Computed values

- monoclinic Mg2CdCaSe4 [Cm], (001) in-plane biaxial strain of +1%: PBE+D3(BJ) (remark: doubtful) hole eff. mass (directional harmonic avg.) 0.811 m0